Q: What does transition-state theory on PBEsol with r²SCAN+rVV10's prefactor give for an isolated Mn adatom on Cu(110) under 3% biaxial tensile strain (remark: not checked against measurements; the adatom is metastable, as it's lower once it enters or rearranges the surface; the prefactor is assumed, and may be tenfold off)?
A: The surface exchange rate per path for the adatom at 25 °C is 1.4e+08 s⁻¹, the surface exchange rate per path for the adatom at 100 °C is 9.3e+08 s⁻¹, the surface exchange rate per path for the adatom at 250 °C is 8.1e+09 s⁻¹ and the surface exchange rate per path for the adatom at 400 °C is 2.7e+10 s⁻¹.